We ran LDA on Y₂Sc₂CSb₂ (I4/mmm) and found that its DOS within ~0.4 eV of E_F is 0.717 states/eV per atom.
When a substitutional Se impurity at the Mo site (SeMo) in 3R-MoS₂ (R3m) (1 of 12 replaced) is calculated with HSE06+D3(BJ), the calculated widest DOS gap near the Fermi level E_F is 0.655 eV and the calculated ε(lowest unoccupied) − ε(highest occupied) is 0.655 eV.
When a substitutional Cl impurity at the N site (ClN) in wurtzite AlN (1 of 36 replaced) is calculated with HSE06, the calculated widest DOS gap near the Fermi level E_F is 5.087 eV. As measured, undoped AlN (P63mc) has a band gap of 6.3 eV (direct).
When ZrMn₆GaSn₅ (P-6m2) is calculated with PBEsol, the DOS within ~0.4 eV of E_F is 0.600 states/eV per atom, the near-E_F spin polarization is 6.96 % and the largest local spin magnetic moment μ_spin is 2.211 Bohr magnetons.
We ran mBEEF on Mg₂Cu₃Ga (P6₃/mmc) (remark: doubtful) and found that its DOS within ~0.4 eV of E_F is 0.246 states/eV per atom.
We ran r2SCAN on Ca₂MnO₃ (Immm) and found that its net magnetization is 0.83 Bohr magnetons per atom.
When a neutral Pb vacancy defect (VPb) (site 1 of 2) in Pb₆S₅Te (C2/m) (simulation box of 36 atoms) is calculated with HSE06, the calculated widest DOS gap near the Fermi level E_F is 1.126 eV and the calculated ε(lowest unoccupied) − ε(highest occupied) is 0.000 eV.
We ran r2SCAN on Zr₃GaO(100) (Cmcm) (film thickness 3.5 Å) and found that its avg. NN distance r_NN is 2.251 Å, its extent of the slab's atomic coordinates along the surface normal is 2.273 Å and its shortest interatomic distance is 2.064 Å.
When a neutral Ge-on-Ni antisite in Hf4NiGe (I422) (24-atom cell, from the pure elements) is calculated with LDA (remark: doubtful: it includes the strain energy of another functional's geometry), the E_f is -1.42 eV.
We ran PBEsol on TaWMo(100) (Fmm2) (film thickness 4.8 Å) and found that its E_surf is 3.77 J m-2.
When a neutral Pt vacancy defect (VPt) (site 3 of 3) in Sr₂Pt₄PdGa₃ (P-4m2) (simulation box of 30 atoms) is calculated with WC, the DOS within ~0.4 eV of E_F is 0.446 states/eV per atom.
When ordered In₀.₁₂₅Ga₀.₃₇₅Al₀.₅Sb₀.₅As₀.₅ (P1) is calculated with PBEsol, the average volume per atom is 26.5 Å^3/atom.